Calculated properties

Task: estimate the DFT-HSE06 result for Ba$_4$AlNbO$_8$ (barium aluminum niobium oxide) (Cmmm).
Answer: theoretical least direct gap 4.15 eV and theoretical band gap with spin-orbit coupling 4.12 eV

Task: estimate the G0W0 from r²SCAN result for indium bismuthide (P4/nmm).
Answer: lifetime of electrons at 2 eV by G0W0 17.2 fs, inelastic mean free path of electrons at 2 eV by G0W0 16.9 nm, inelastic mean free path of electrons at 5 eV by G0W0 2.2 nm, lifetime of holes at 2 eV by G0W0 5.7 fs and inelastic mean free path of holes at 2 eV by G0W0 4.5 nm